Within r2SCAN, antimony substituting for zinc (SbZn) in ZnTe (defect charge of +1) is found to have a displacement of Sb from the lattice site of 0.00 Å.